DFT results

SnGeO3 (R-3) was studied in r2SCAN+rVV10 shifted to the HSE06 gap, where its absorption threshold for vertical transitions at α = 1 μm⁻¹ equals 3.94 eV, its computed absorption onset energy minus bandgap equals 1.13 eV, its absorption threshold for vertical transitions at α = 10 μm⁻¹ equals 4.02 eV, its 589 nm absorption coefficient due to k-conserving transitions equals 0.00 per μm and its ideal PCE at 0.5 μm absorber thickness (direct transitions only) equals 0.0 %.